Simulation summary

Compound; Space group; Theory; Enthalpy of formation [eV atom⁻¹]
Nb4Si3; Cmcm; DFT-r2SCAN; -0.5
Ti2Nb3C; C2/m; DFT-r2SCAN; -0.3
Zn3MnVN4; P1; DFT-r2SCAN; -0.4
Mg3NbFeCo; F-43m; DFT-r2SCAN; 0.1